Calculated properties

Sc2InYN4 [P2/m]
functional: HSE06
computed E_g: 1.89 eV